Task: estimate the DFT-PBEsol result for Sn4AsI3Br2 [C2/m].
Answer: shear sound speed (polycrystalline) 1.441 km s⁻¹ and Debye temperature from elastic constants 146.0 K

Task: estimate the PET-OMat-S (machine-learned potential) result for Cd2SnSe2S2 [Fmm2].
Answer: shear sound speed (polycrystalline) 1.697 km s⁻¹ and Debye temperature from elastic constants 182.1 K

Task: estimate the DFT-r2SCAN result for ordered Sn0.5Ge0.5S0.75Se0.25 [Cm] (remark: doubtful: it relaxed to a cell whose proportions differ from the given one's by over 8%).
Answer: shear sound speed (polycrystalline) 1.896 km s⁻¹ and Debye temperature from elastic constants 216.7 K

Task: estimate the DFT-PBEsol result for lithium bismuth antimonide (Li9Bi2Sb) [Immm].
Answer: shear sound speed (polycrystalline) 2.303 km s⁻¹ and Debye temperature from elastic constants 288.8 K

Q: What does DFT-PBEsol give for lithium titanium tin nitride (Li4TiSnN4) [C2/m]?
A: The shear sound speed (polycrystalline) is 4.766 km s⁻¹ and the Debye temperature from elastic constants is 742.0 K.

Q: What does PET-OMat-S (machine-learned potential) give for Cd4MgBeS2Se4 [Cm]?
A: The shear sound speed (polycrystalline) is 1.984 km s⁻¹ and the Debye temperature from elastic constants is 224.2 K.

Q: What does MACE-MPA-0 (machine-learned potential) give for KNaHOCl [Pm]?
A: The shear sound speed (polycrystalline) is 1.975 km s⁻¹ and the Debye temperature from elastic constants is 246.5 K.

Task: estimate the DFT-PBEsol result for Ba2Se2S [Cmc21].
Answer: shear sound speed (polycrystalline) 1.886 km s⁻¹ and Debye temperature from elastic constants 201.1 K

Q: What does DFT-r2SCAN give for SrAu2SiS3Se [P1]?
A: The shear sound speed (polycrystalline) is 1.199 km s⁻¹ and the Debye temperature from elastic constants is 137.8 K.

Task: estimate the DFT-PBEsol result for ordered In0.4Ga0.6N [I-4m2].
Answer: shear sound speed (polycrystalline) 3.459 km s⁻¹ and Debye temperature from elastic constants 489.9 K

Q: What does DFT-PBEsol give for ordered Cs0.5Rb0.5In0.5Ga0.5O2 [I-4]?
A: The shear sound speed (polycrystalline) is 1.912 km s⁻¹ and the Debye temperature from elastic constants is 242.5 K.

Task: estimate the DFT-PBEsol result for lithium strontium iodide (Li2SrI4) [C2/m].
Answer: shear sound speed (polycrystalline) 1.039 km s⁻¹ and Debye temperature from elastic constants 103.6 K

Task: estimate the DFT-PBEsol result for scandium titanium indium oxide (Sc2TiInO) [P4/mmm].
Answer: shear sound speed (polycrystalline) 3.437 km s⁻¹ and Debye temperature from elastic constants 450.9 K

Task: estimate the DFT-PBEsol result for ordered Mg0.8Zn0.2O [Immm].
Answer: shear sound speed (polycrystalline) 5.120 km s⁻¹ and Debye temperature from elastic constants 799.1 K

Q: What does PET-OMAD-S (machine-learned potential) give for ordered Sr0.5Ca0.5Cu2Si2 [Cmmm]?
A: The shear sound speed (polycrystalline) is 3.446 km s⁻¹ and the Debye temperature from elastic constants is 447.9 K.

Q: What does DFT-PBEsol give for Mg6S5Te [Cm]?
A: The shear sound speed (polycrystalline) is 2.583 km s⁻¹ and the Debye temperature from elastic constants is 299.5 K.

Task: estimate the HISS result for MoCuAl2 [P4/mmm].
Answer: shear sound speed (polycrystalline) 4.035 km s⁻¹ and Debye temperature from elastic constants 553.7 K

Task: estimate the EAM (force field) result for Ti2Ni3Pd3 [C222].
Answer: shear sound speed (polycrystalline) 1.711 km s⁻¹ and Debye temperature from elastic constants 237.9 K

Q: What does DFT-PBEsol give for Al7P2As2Sb3 [R3m]?
A: The shear sound speed (polycrystalline) is 3.086 km s⁻¹ and the Debye temperature from elastic constants is 351.2 K.

Task: estimate the AM05 result for Be4SO3 [P-43m].
Answer: shear sound speed (polycrystalline) 6.345 km s⁻¹ and Debye temperature from elastic constants 1020 K

Q: What does DFT-PBEsol give for Sr2ZnPAs [Cmc21]?
A: The shear sound speed (polycrystalline) is 2.591 km s⁻¹ and the Debye temperature from elastic constants is 291.4 K.

Task: estimate the vdW-DF-cx result for Cd4Se3O [P-43m].
Answer: shear sound speed (polycrystalline) 1.023 km s⁻¹ and Debye temperature from elastic constants 119.3 K

Task: estimate the MACE-MPA-0 (machine-learned potential) result for Mn2FeCoAl8 [I4/mmm].
Answer: shear sound speed (polycrystalline) 4.303 km s⁻¹ and Debye temperature from elastic constants 609.3 K

Q: What does DFT-PBEsol give for potassium silver oxide (KAgO2) [C2/m]?
A: The shear sound speed (polycrystalline) is 1.965 km s⁻¹ and the Debye temperature from elastic constants is 259.4 K.

Task: estimate the DFT-PBEsol result for barium mercury selenide (BaHgSe2) [Amm2].
Answer: shear sound speed (polycrystalline) 1.542 km s⁻¹ and Debye temperature from elastic constants 164.6 K

Task: estimate the MACE-MPA-0 (machine-learned potential) result for Cr2Ni5Pt intermetallic [I4/mmm].
Answer: shear sound speed (polycrystalline) 3.262 km s⁻¹ and Debye temperature from elastic constants 470.9 K

Q: What does DFT-HSE06 give for ordered Ca2LaAl0.5In0.5O [I4/mmm]?
A: The shear sound speed (polycrystalline) is 3.281 km s⁻¹ and the Debye temperature from elastic constants is 373.7 K.

Task: estimate the DFT-PBEsol result for TaCoNi intermetallic [Imma].
Answer: shear sound speed (polycrystalline) 3.075 km s⁻¹ and Debye temperature from elastic constants 442.2 K

Task: estimate the DFT-PBEsol result for Mg4Nb2Pd3Au3 intermetallic [I4/mmm].
Answer: shear sound speed (polycrystalline) 2.211 km s⁻¹ and Debye temperature from elastic constants 291.2 K

Q: What does DFT-PBEsol give for ZnGaPO [Pca21]?
A: The shear sound speed (polycrystalline) is 3.007 km s⁻¹ and the Debye temperature from elastic constants is 401.5 K.

Task: estimate the PET-OMat-S (machine-learned potential) result for lanthanum cobalt iridium germanide (La4CoIr3Ge4) [I-42m].
Answer: shear sound speed (polycrystalline) 1.954 km s⁻¹ and Debye temperature from elastic constants 230.0 K

Q: What does PET-MAD-S 1.6 (machine-learned potential) give for Li3MgLa2Pd4 intermetallic [C222]?
A: The shear sound speed (polycrystalline) is 1.714 km s⁻¹ and the Debye temperature from elastic constants is 211.8 K.